Calculated properties

Formula, Space group, System, Theory, Remark, Result
the aqueous reaction S(O)2(OH)(OOH) + GeH2(OH)(SiH3) → H2SO4 + GeH2(OH)(OSiH3), -, "undissociated molecules at 1 mol/L in pure water, no explicit solvent", ωB97M-V/C-PCM//B3LYP-D4, checked against only a few measurements, Gibbs free energy of reaction at 25 °C -470.3 kJ mol⁻¹
alpha-Ga2O3, R-3c, "Mg on Ga's site, charge -1", r2SCAN + T-matrix, not checked against measurements; the defect's scattering is probably a little low; a charged defect's resonance can depend on the cell's size, "lowest resonant phonon-scattering frequency, sharp or broad, from the scattering phase shifts 4.9 THz"
"Hf0.5Zr0.5O2:(Ga,P) in the polar Pca2₁ phase, on 3.12% and 3.12% of cation sites respectively", -, "cell and ions relaxed to zero stress, single Hf15Zr15GaPO64 SQS cell", r2SCAN meta-GGA, -, "tr(ε^S)/3 (static, relative) 25.1; ε_11^S (static, a = long axis) 20.3; low-frequency dielectric constant along [010], clamped cell 26.2; static relative permittivity ε_r along the polar c-axis at constant strain 28.8"
vapor-phase oxidative addition (OA) step Pt(CH3)2(CO) + Cl2 → Pt(CH3)2Cl2(CO), -, -, CCSD(T)//ωB97X-D3(BJ), the same calculation in ωB97M-V missed its lab check on transition metals' reaction enthalpies, molar reaction enthalpy Δ_rH at T = 298 K -230.5 kJ mol⁻¹
"amorphous multicomponent oxide with In, Ga and Zn cations in a mole ratio of 2:3:1", -, "Ga atom (bonded to 4 O; 2.84 Å from the defect) at an O vacancy (charge 0; the missing O was bonded to 2 In and 1 Ga; nearest metals Ga at 1.5 Å, In at 1.7 Å, In at 2.5 Å, Ga at 2.8 Å and Zn at 3.1 Å)", r2SCAN meta-GGA, such values missed their lab check; a learned potential made the glass, C_Q(⁷¹Ga) -5.0 MHz; η_Q 0.80
bare Al(111), -, "C atom (bonded to H and 2 C; one of 5 alike) of intact adsorbed aniline, coverage 0.91 per nm²", r2SCAN ΔSCF on r2SCAN+rVV10 geometries, not checked against measurements, "core-level C 1s binding-energy shift (relative to C bonded to H and 2 C in gaseous aniline, a mean over 5 such atoms, after adding the adsorbate-free surface's work function) -1.01 eV; initial-state part of the C 1s shift (relative to C bonded to H and 2 C in gaseous aniline, a mean over 5 such atoms, after adding the adsorbate-free surface's work function) 1.38 eV; final-state (screening) part of the C 1s shift (relative to C bonded to H and 2 C in gaseous aniline, a mean over 5 such atoms, after adding the adsorbate-free surface's work function) -2.39 eV"
bare Mo(110) surface, -, "one impact of a neutral 50 eV Ar atom, 75° off-normal incidence, aimed along a line 1.79 Å from one top-layer Mo atom and 1.24 Å from another, substrate temperature 0 K, depths relative to the highest substrate atom, negative above it", r2SCAN molecular dynamics, "one trajectory, not a mean", substrate kinetic energy E_k at 0.8 fs 0.00 eV; substrate kinetic energy E_k at 5 fs 0.00 eV; substrate kinetic energy E_k at 9.2 fs 0.00 eV; substrate kinetic energy E_k at 13.4 fs 0.00 eV; substrate kinetic energy E_k at 17.6 fs 0.00 eV; substrate kinetic energy E_k at 21.7 fs 0.00 eV
bare anatase-phase TiO2 (101) substrate, -, "Cl atom (bonded to Cl) of intact adsorbed Cl2, coverage 0.86 × 10¹⁴ cm⁻²", r2SCAN+rVV10, -, d(Cl–Cl) 1.99 Å; z − z(top heavy atom of the adsorbate-free surface) 2.6 Å
HF-mediated Hf–O bond scission in the HfO2 model cluster Hf(OH)3-OHf(OH)3 in water, -, "+1 explicit H₂O, etchant 1 mol/L, metal coordinates the incoming group first", r2SCAN-D4/SMD//B3LYP-D4, "this method missed its lab check; the metal has fewer neighbors than in many solids, so may react far more easily than its film; the metal may hold too few waters; ωB97M-V's barriers on metals are below measured ones; forms with a further bridge, which can be much lower, were left out", ΔG‡ at 25 °C (maximum rise in G from the reactants or any prior minimum) 64.4 kJ mol⁻¹; common logarithm of the transition-state theory (TST) rate per bond per second in 1 molar etchant at 25 °C 1.5
rhombohedral LiTaO3 (lithium tantalate), R3c, "LiNbO3 prototype, isotropic in-plane tensile strain in (0001), out-of-plane dimension relaxed", r2SCAN meta-GGA, -, out-of-plane strain at 0.8% biaxial strain -0.5 %; out-of-plane strain at 2% biaxial strain -1.1 %; out-of-plane strain at 4% biaxial strain -2.1 %; out-of-plane strain at 6% biaxial strain -2.8 %
intermediate (IM) formed from HfI4 and GeH2 en route to the insertion product Hf(GeH2I)I3 in the gas phase, -, off-path singlet with both the original and the newly formed bonds, ωB97X-D3(BJ), -, "S − ΣS(free reactants) at 298 K, 1 bar -153.5 J/(mol K); Hf···H separation in the additional bonding contact between the reactants 2.10 Å; Mayer bond order for the additional inter-reactant Hf-H bond 0.29; Hirshfeld fragment charge (first reactant) -0.07 e"
amorphous Ga-Zn oxide (Ga:Zn = 5:1), -, "O atom (neighbours Ga at 1.85 Å (which has 4 O), Ga at 1.87 Å (4 O), Zn at 2.00 Å (4 O)), defect-free, quenched sample 7, 1 eV broadening, energy scale calibrated to ZnO's measured peak", r2SCAN with a full core hole, not checked against measurements; a learned potential made the glass, O K-edge XAS peak cross-section (1st of 2 peaks) 1.36 Mb; oxygen K-edge photoabsorption cross section at peak 2 of 2 0.68 Mb